We ran GFN1-xTB (tight binding) on TiS (titanium monosulphide) [P-6m2] and found that its density of states within about 0.2 eV of the Fermi level is 2.086 states/eV per atom and its mean Fermi velocity is 0.604 10⁵ m/s.